Computed values

When an O vacancy near the interface of SiO2 on Si(001) (5.9 Å into the amorphous SiO2 from interface 1, total charge 0, reaction: Si-Si + HCl → Si-Cl + H-Si) is calculated with r2SCAN (remark: one path at one site in one model; may include a change elsewhere in the stack; not checked against measurements), the E<sub>IS</sub> relative to neutral site + HCl(g) is 0.37 eV, the energy at the top of the minimum-energy path relative to the unreacted neutral site and isolated HCl is 2.31 eV and the energy of the final state with respect to the neutral site plus free HCl is 0.79 eV. We ran r2SCAN+rVV10 on an ordinary Si-O bond near the o-phase Hf<sub>0.5</sub>Zr<sub>0.5</sub>O<sub>2</sub>(100)/a-SiO<sub>2</sub> interface (0.6 Å into the amorphous SiO2 from interface 1, total charge 0, reaction: Si-O + HCl → Si-Cl + H-O) (remark: one path at one site in one model; not checked against measurements) and found that its E<sub>IS</sub> relative to neutral site + HCl(g) is -0.53 eV, its energy at the top of the minimum-energy path relative to the unreacted neutral site and isolated HCl is 2.43 eV and its energy of the final state with respect to the neutral site plus free HCl is 0.43 eV.